DFT results

Q: What does GW (G₀W₀@r2SCAN) give for SnBe2SiAs4 in No. 82?
A: The computed energy gap is 1.54 eV.

Task: estimate the HSE06 hybrid DFT result for C11H10Cl4N2Pd in No. 2.
Answer: computed energy gap 3.58 eV